| Compound | Space group | System | Method | Remark | Result |
|---|---|---|---|---|---|
| clinopyroxene MgGeO3 | #15 | Al_Ge, in the growth regime where the defect forms most readily | r2SCAN with HSE06 band edges | - | formation energy E_f of the defect with charge +1 for a Fermi level at the top of the valence band 2.86 eV; formation energy E_f of the defect with charge 0 for a Fermi level at the top of the valence band 1.87 eV; formation energy E_f of the defect with charge -1 for a Fermi level at the top of the valence band 3.25 eV |
| Na3VO4·3H2O | #146 | v_O, Wyckoff position 3a at (0, 0, 0.81), chemical potentials most favourable to the defect | r2SCAN with HSE06 band edges | further charges may be stable | formation energy E_f of the defect with charge +2 for a Fermi level at the top of the valence band -3.50 eV |
| Ta6O13(TeO3)2 | #176 | W_Ta, in the growth regime where the defect forms most readily | r2SCAN+rVV10 with HSE06 band edges | - | formation energy E_f of the defect with charge +1 for a Fermi level at the top of the valence band -2.07 eV; formation energy E_f of the defect with charge 0 for a Fermi level at the top of the valence band 1.20 eV; formation energy E_f of the defect with charge -1 for a Fermi level at the top of the valence band 4.97 eV |
| SrHfSi3O9 | P-6c2 | Nb on Hf's site, in the growth that favours it most | r2SCAN with HSE06 band edges | - | formation energy E_f of the defect with charge +1 for a Fermi level at the top of the valence band -3.66 eV; formation energy E_f of the defect with charge 0 for a Fermi level at the top of the valence band 0.58 eV; formation energy E_f of the defect with charge -1 for a Fermi level at the top of the valence band 6.03 eV; formation energy E_f of the defect with charge -2 for a Fermi level at the top of the valence band 13.32 eV |
| BaMg3(CO3)4 | R32 | La on Ba's site, in the growth that favours it most | r2SCAN with HSE06 band edges | further charges may be stable | formation energy E_f of the defect with charge +1 for a Fermi level at the top of the valence band -3.10 eV; formation energy E_f of the defect with charge 0 for a Fermi level at the top of the valence band 1.97 eV; formation energy E_f of the defect with charge -1 for a Fermi level at the top of the valence band 7.00 eV; formation energy E_f of the defect with charge -2 for a Fermi level at the top of the valence band 12.91 eV; formation energy E_f of the defect with charge -3 for a Fermi level at the top of the valence band 19.09 eV |
| Ca2SiB2O7 | #113 | Ge_B, in the growth regime where the defect forms most readily | r2SCAN with HSE06 band edges | - | formation energy E_f of the defect with charge +1 for a Fermi level at the top of the valence band -2.07 eV |
| clinoenstatite (MgSiO3) | #14 | Ni_Mg, 4e (0.25, 0.65, 0.47), under optimal growth conditions for forming this defect | r2SCAN with HSE06 band edges | further charges may be stable | formation energy E_f of the defect with charge +2 for a Fermi level at the top of the valence band -1.53 eV; formation energy E_f of the defect with charge +1 for a Fermi level at the top of the valence band -1.18 eV; formation energy E_f of the defect with charge 0 for a Fermi level at the top of the valence band 0.13 eV |
| SrSnS3 | #62 | Mn_Sn, in the growth regime where the defect forms most readily | r2SCAN with HSE06 band edges | further charges may be stable | formation energy E_f of the defect with charge 0 for a Fermi level at the top of the valence band 0.62 eV |